{"compound": "Sr₃Rh₃P", "space_group": "C2/m, No. 12", "method": "DFT (r2SCAN)", "interband ε2 (0.5 eV)": 39, "interband ε2 (0.75 eV)": 22, "interband ε2 (1 eV)": 19, "interband ε2 (1.25 eV)": 15, "interband ε2 (1.5 eV)": 14, "interband ε2 (2 eV)": 15}
{"compound": "Fe₄Ir₂GaSi", "space_group": "P4̄m2, No. 115", "method": "DFT (r2SCAN)", "interband ε2 (0.5 eV)": 33, "interband ε2 (0.75 eV)": 18, "interband ε2 (1 eV)": 19, "interband ε2 (1.25 eV)": 19, "interband ε2 (1.5 eV)": 20, "interband ε2 (2 eV)": 31}
{"compound": "ScMgIn", "space_group": "P6̄2m, No. 189", "method": "DFT (r2SCAN)", "interband ε2 (0.5 eV)": 26, "interband ε2 (0.75 eV)": 46, "interband ε2 (1 eV)": 46, "interband ε2 (1.25 eV)": 39, "interband ε2 (1.5 eV)": 37, "interband ε2 (2 eV)": 22}
{"compound": "Sr4Ag5Zn2", "space_group": "P2/m", "method": "DFT (r2SCAN)", "interband ε2 (3 eV)": 4.2, "interband ε2 (5 eV)": 2.7}
{"compound": "La₂Pt₄AlSi₃", "space_group": "P4̄m2, No. 115", "method": "DFT (r2SCAN)", "interband ε2 (3 eV)": 9.3, "interband ε2 (5 eV)": 9.0}
{"compound": "Sr₂Pt₃ZnGe₄", "space_group": "P4̄m2, No. 115", "method": "DFT (r2SCAN)", "interband ε2 (0.5 eV)": 67, "interband ε2 (0.75 eV)": 37, "interband ε2 (1 eV)": 26, "interband ε2 (1.25 eV)": 18, "interband ε2 (1.5 eV)": 17, "interband ε2 (2 eV)": 13}
{"compound": "CaIrB", "space_group": "P-6m2", "method": "DFT (r2SCAN)", "interband ε2 (0.5 eV)": 103, "interband ε2 (0.75 eV)": 18, "interband ε2 (1 eV)": 6.2, "interband ε2 (1.25 eV)": 3.2, "interband ε2 (1.5 eV)": 2.1, "interband ε2 (2 eV)": 6.1}
{"compound": "YSc₂In₉", "space_group": "P4/mmm, No. 123", "method": "DFT (r2SCAN)", "interband ε2 (3 eV)": 13, "interband ε2 (5 eV)": 6.9}
{"compound": "Hf₄Ni₃Rh", "space_group": "Pmm2, No. 25", "method": "DFT (r2SCAN)", "interband ε2 (3 eV)": 13, "interband ε2 (5 eV)": 10}
{"compound": "SrCu₄Zn₄", "space_group": "I4/m, No. 87", "method": "DFT (r2SCAN)", "interband ε2 (0.5 eV)": 101, "interband ε2 (0.75 eV)": 56, "interband ε2 (1 eV)": 36, "interband ε2 (1.25 eV)": 25, "interband ε2 (1.5 eV)": 18, "interband ε2 (2 eV)": 9.2}
{"compound": "tetragonal Cr₂B", "method": "DFT (r2SCAN)", "interband ε2 (0.5 eV)": 65, "interband ε2 (0.75 eV)": 38, "interband ε2 (1 eV)": 32, "interband ε2 (1.25 eV)": 33, "interband ε2 (1.5 eV)": 46, "interband ε2 (2 eV)": 31}
{"compound": "Gd4BC2Br3", "space_group": "P21/m", "method": "DFT (r2SCAN)", "interband ε2 (3 eV)": 4.2, "interband ε2 (5 eV)": 4.6}
{"compound": "Sc₈InS₄", "space_group": "I4/m, No. 87", "method": "DFT (r2SCAN)", "interband ε2 (3 eV)": 9.4, "interband ε2 (5 eV)": 5.6}
{"compound": "LaRu₂Ga₅", "space_group": "Immm, No. 71", "method": "DFT (r2SCAN)", "interband ε2 (0.5 eV)": 64, "interband ε2 (0.75 eV)": 51, "interband ε2 (1 eV)": 35, "interband ε2 (1.25 eV)": 27, "interband ε2 (1.5 eV)": 24, "interband ε2 (2 eV)": 16}
{"compound": "FeCo₃Al₂", "space_group": "P4/mmm, No. 123", "method": "DFT (r2SCAN)", "interband ε2 (3 eV)": 15, "interband ε2 (5 eV)": 7.3}
{"compound": "Sc₂ZnIn", "space_group": "P4/mmm, No. 123", "method": "DFT (r2SCAN)", "interband ε2 (0.5 eV)": 4.9, "interband ε2 (0.75 eV)": 6.7, "interband ε2 (1 eV)": 21, "interband ε2 (1.25 eV)": 28, "interband ε2 (1.5 eV)": 30, "interband ε2 (2 eV)": 22}
{"compound": "YPt₂Al₂", "space_group": "I4/mmm, No. 139", "method": "DFT (r2SCAN)", "interband ε2 (3 eV)": 5.9, "interband ε2 (5 eV)": 6.2}
{"compound": "Pt₆AuZn₅", "space_group": "Immm, No. 71", "method": "DFT (r2SCAN)", "interband ε2 (3 eV)": 11, "interband ε2 (5 eV)": 6.7}
{"compound": "Nb₄ZnGaC₂", "space_group": "P6̄m2, No. 187", "method": "DFT (r2SCAN)", "interband ε2 (3 eV)": 16, "interband ε2 (5 eV)": 9.6}
{"compound": "CaAl", "space_group": "I4/mmm, No. 139", "method": "DFT (r2SCAN)", "interband ε2 (0.5 eV)": 23, "interband ε2 (0.75 eV)": 22, "interband ε2 (1 eV)": 29, "interband ε2 (1.25 eV)": 35, "interband ε2 (1.5 eV)": 34, "interband ε2 (2 eV)": 17}
{"compound": "Y₆P₂Te₃S", "space_group": "C2/m, No. 12", "method": "r²SCAN+rVV10", "interband ε2 (0.5 eV)": 30, "interband ε2 (0.75 eV)": 20, "interband ε2 (1 eV)": 6.1, "interband ε2 (1.25 eV)": 3.1, "interband ε2 (1.5 eV)": 2.8, "interband ε2 (2 eV)": 8.6}
{"compound": "Y₃RhPtIn₃Ge", "space_group": "P6̄, No. 174", "method": "DFT (r2SCAN)", "interband ε2 (3 eV)": 14, "interband ε2 (5 eV)": 8.1}
{"compound": "MgTiPtGa", "space_group": "F-43m", "method": "DFT (r2SCAN)", "interband ε2 (0.5 eV)": 20, "interband ε2 (0.75 eV)": 20, "interband ε2 (1 eV)": 52, "interband ε2 (1.25 eV)": 31, "interband ε2 (1.5 eV)": 21, "interband ε2 (2 eV)": 15}
{"compound": "La₂Y₂Pt₃", "space_group": "I2₁3, No. 199", "method": "DFT (r2SCAN)", "interband ε2 (3 eV)": 5.9, "interband ε2 (5 eV)": 8.4}